Compound; Space group; Case; Method; Computed direct band gap [eV]
AlSc₂N₃; No. 139; under uniaxial strain of +0.75% in the [001] direction; GW (G₀W₀@r2SCAN); 1.566
In₂BaTeSe₃; No. 5; biaxial ε∥ = -1%, (100) plane; hybrid DFT (HSE06); 2.649